Crystal, Symmetry, Functional, Surface energy [J/m2]
CdSe2 (001), Pbca, DFT (r2SCAN), 0.22
Ba2PtTiO6 (210), Fm-3m, DFT (r2SCAN), 1.29